First-principles data

* Ir4Sb4TeS3 [#146]: r2SCAN onset of strong absorption (10 per μm) 1.942 eV, reflectance at 589 nm 46.60 %, refractive index at 589 nm 5.179, extinction coefficient at 589 nm 0.784, refractive index at 193 nm 1.878, extinction coefficient at 193 nm 2.478
* Cu3AgZn2Si2Te8 [#5], +1% (010) biaxial strain: HSE06 onset of strong absorption (10 per μm) 1.824 eV, reflectance at 589 nm 32.55 %, refractive index at 589 nm 3.449, extinction coefficient at 589 nm 0.813, refractive index at 193 nm 1.987, extinction coefficient at 193 nm 2.227
* MgCdPb2O4 [#25], in the MgCdSn2O4 lattice: TASK onset of strong absorption (10 per μm) 2.387 eV, reflectance at 589 nm 20.75 %, refractive index at 589 nm 2.673, extinction coefficient at 589 nm 0.033, refractive index at 193 nm 2.005, extinction coefficient at 193 nm 1.254
* Ba3CdO4 [#38]: Hartree-Fock onset of strong absorption (10 per μm) 9.881 eV, reflectance at 589 nm 5.836 %, refractive index at 589 nm 1.637, extinction coefficient at 589 nm 0.000, refractive index at 193 nm 1.723, extinction coefficient at 193 nm 0.000
* zincblende magnesium telluride, uniaxial strain ∥ [111]: -1.5%: revPBE0 onset of strong absorption (10 per μm) 4.937 eV, reflectance at 589 nm 14.69 %, refractive index at 589 nm 2.243, extinction coefficient at 589 nm 0.000, refractive index at 193 nm 2.233, extinction coefficient at 193 nm 2.565
* selenium dioxide (SeO2) [#26], +1.5% (100) biaxial strain, out-of-plane dimension fixed: rev-vdW-DF2 (remark: doubtful: it relaxed to a cell whose proportions differ from the given one's by over 8%) onset of strong absorption (10 per μm) 3.812 eV, reflectance at 589 nm 16.18 %, refractive index at 589 nm 2.346, extinction coefficient at 589 nm 0.000, refractive index at 193 nm 1.722, extinction coefficient at 193 nm 1.555 [measured: unstrained SeO2 (P42/mbc): refractive index = 1.76 (at 589 nm)]
* LiAgPb2Cl6 [#146]: PBEsol onset of strong absorption (10 per μm) 3.429 eV, reflectance at 589 nm 15.40 %, refractive index at 589 nm 2.292, extinction coefficient at 589 nm 0.000, refractive index at 193 nm 1.797, extinction coefficient at 193 nm 1.274
* lead metaniobate (PbNb2O6) [#51], in the BaNb2O6 lattice: M06-SX onset of strong absorption (10 per μm) 4.519 eV, reflectance at 589 nm 16.17 %, refractive index at 589 nm 2.345, extinction coefficient at 589 nm 0.000, refractive index at 193 nm 2.707, extinction coefficient at 193 nm 1.635 [measured: unstrained PbNb2O6 (changbaiite (trigonal), R3m): refractive index = 2.485 (at 589 nm, along c)]
* MgCd2HgS4 [#121], uniaxial [100] strain of +1.6%, laterally clamped: PBEsol onset of strong absorption (10 per μm) 2.566 eV, reflectance at 589 nm 22.52 %, refractive index at 589 nm 2.768, extinction coefficient at 589 nm 0.303, refractive index at 193 nm 2.108, extinction coefficient at 193 nm 1.480
* Ruddlesden-Popper Ba2ZrO4 [#139], uniaxial [001] strain of +3%, laterally clamped: HSE06 onset of strong absorption (10 per μm) 5.656 eV, reflectance at 589 nm 10.57 %, refractive index at 589 nm 1.964, extinction coefficient at 589 nm 0.000, refractive index at 193 nm 2.633, extinction coefficient at 193 nm 0.657
* CaGeSe2 [#227]: DD-PBE0 onset of strong absorption (10 per μm) 2.702 eV, reflectance at 589 nm 32.38 %, refractive index at 589 nm 3.640, extinction coefficient at 589 nm 0.005, refractive index at 193 nm 0.588, extinction coefficient at 193 nm 2.562
* lithium nitride (Li3N) [#63]: mBJ onset of strong absorption (10 per μm) 4.340 eV, reflectance at 589 nm 11.05 %, refractive index at 589 nm 1.996, extinction coefficient at 589 nm 0.000, refractive index at 193 nm 2.047, extinction coefficient at 193 nm 1.674 [measured: Li3N (P6/mmm): refractive index = 2.12 (at 589 nm)]
* Al3BNP3 [#8]: mBEEF onset of strong absorption (10 per μm) 2.956 eV, reflectance at 589 nm 26.87 %, refractive index at 589 nm 3.148, extinction coefficient at 589 nm 0.106, refractive index at 193 nm 2.219, extinction coefficient at 193 nm 2.663
* Bi2TeO6 [#64], P = 9 GPa: DD-r²SCANH onset of strong absorption (10 per μm) 4.695 eV, reflectance at 589 nm 14.52 %, refractive index at 589 nm 2.231, extinction coefficient at 589 nm 0.000, refractive index at 193 nm 2.929, extinction coefficient at 193 nm 0.522
* Sr2ZnF6 [#139]: r2SCAN onset of strong absorption (10 per μm) 7.471 eV, reflectance at 589 nm 4.353 %, refractive index at 589 nm 1.527, extinction coefficient at 589 nm 0.000, refractive index at 193 nm 1.724, extinction coefficient at 193 nm 0.003
* Na2LiCu3C6 [R32]: DSH onset of strong absorption (10 per μm) 4.680 eV, reflectance at 589 nm 8.886 %, refractive index at 589 nm 1.849, extinction coefficient at 589 nm 0.000, refractive index at 193 nm 1.829, extinction coefficient at 193 nm 0.799
* Al3B3N3SbP2 [#157], +0.75% (0001) biaxial strain: r2SCAN onset of strong absorption (10 per μm) 2.817 eV, reflectance at 589 nm 26.12 %, refractive index at 589 nm 3.089, extinction coefficient at 589 nm 0.075, refractive index at 193 nm 2.596, extinction coefficient at 193 nm 1.466
* Ag2CaSiS4 [#31], -1.5% (001) biaxial strain: PBEsol onset of strong absorption (10 per μm) 3.039 eV, reflectance at 589 nm 23.01 %, refractive index at 589 nm 2.844, extinction coefficient at 589 nm 0.011, refractive index at 193 nm 1.990, extinction coefficient at 193 nm 1.498
* CsCuC2 [#123], in the RbCuC2 lattice: HSE06 onset of strong absorption (10 per μm) 3.566 eV, reflectance at 589 nm 9.656 %, refractive index at 589 nm 1.902, extinction coefficient at 589 nm 0.000, refractive index at 193 nm 1.411, extinction coefficient at 193 nm 0.303
* bismuth trifluoride (BiF3) [#194]: r²SCANh onset of strong absorption (10 per μm) 6.678 eV, reflectance at 589 nm 9.203 %, refractive index at 589 nm 1.871, extinction coefficient at 589 nm 0.000, refractive index at 193 nm 2.613, extinction coefficient at 193 nm 0.001 [measured: BiF3 (phase not stated): refractive index = 1.74 (at 589 nm)]
* ordered Mg0.5Cd0.5Te [#38], uniaxial strain ∥ [010]: +2%: revM11 onset of strong absorption (10 per μm) 6.476 eV, reflectance at 589 nm 10.83 %, refractive index at 589 nm 1.981, extinction coefficient at 589 nm 0.000, refractive index at 193 nm 2.666, extinction coefficient at 193 nm 0.097
* Sc2SnGeO5 [P3m1]: B3PW91 onset of strong absorption (10 per μm) 0.859 eV, reflectance at 589 nm 18.81 %, refractive index at 589 nm 2.387, extinction coefficient at 589 nm 0.537, refractive index at 193 nm 2.416, extinction coefficient at 193 nm 1.381
* Ca2NbBiO6 [R3]: PBEsol onset of strong absorption (10 per μm) 2.907 eV, reflectance at 589 nm 19.51 %, refractive index at 589 nm 2.582, extinction coefficient at 589 nm 0.000, refractive index at 193 nm 1.875, extinction coefficient at 193 nm 1.492
* Mg2Ge5ZnO8 [#99]: B3LYP onset of strong absorption (10 per μm) 4.311 eV, reflectance at 589 nm 14.88 %, refractive index at 589 nm 2.256, extinction coefficient at 589 nm 0.000, refractive index at 193 nm 2.547, extinction coefficient at 193 nm 1.328